DFT results

compound & case & theory & remark & O 1s binding energy shift in the initial-state approximation, relative to the O mean in the pristine film [eV] & initial-state ΔBE(O 1s) vs. the same atom without the defect [eV] \\
\hline
amorphous-phase InGaZnO$_{4}$ & O atom (bonded to 3 In and 1 Ga; 3.28 Å from the defect) at an O vacancy (charge +2; the missing O was bonded to 2 In, 1 Ga and 1 Zn; nearest metals In at 2.3 Å, In at 2.3 Å, Zn at 2.5 Å, Ga at 2.9 Å and Ga at 3.2 Å) & DFT-r2SCAN & not checked against measurements; a learned potential made the glass; without the cell's charged background, about 0.2 eV higher per unit of positive charge; with the core hole its sign may differ & 0.14 & -0.11 \\